Simulation summary

Compound & Symmetry & System & Functional & Theoretical band gap [eV] & experiment \\
\hline
chromium chloride (CrCl$_3$) & - & sheet & RPBE & 1.68 & - \\
Sr$_2$BiAsO$_6$ & I4/m & -4.5% (001) biaxial strain, out-of-plane dimension fixed & HSE06@PBE & 3.00 & - \\
cinnabar (HgS) & P3221 & - & GW (G0W0 from PBE) & 1.72 & band gap 2.0 eV (hexagonal, 300 K) \\
CsPbSnI5 & Fmmm & +1% uniaxial strain along [010], other dimensions held & PBE0@PBE & 3.10 & - \\